Computed values

Crystal, Space group, Case, Functional, Result
SrLaN4, C2, -, DFT (r2SCAN), visible light transmission (VLT) through a 10 nm film 76 %
CrRh6Ir2, C2/m, 193Ir Mössbauer spectrum, DFT (r2SCAN), electric quadrupole splitting at the iridium nucleus -0.33 mm/s; iridium electric field gradient (Vzz) -1.97 ×10²¹ V/m²; asymmetry parameter of the electric field gradient at Ir 0.71